Compound & Space group & Method & Remark & ΔH$_f$ [eV atom⁻¹] \\
\hline
monoclinic ordered Hf$_{0.5}$Zr$_{3.5}$PtCu & Cm & MACE-MPA-0 (machine-learned potential) & - & -0.4 \\
BaMgAuSiGe & C2221 & OFR2 & doubtful: it includes the strain energy of another functional's geometry & -0.5 \\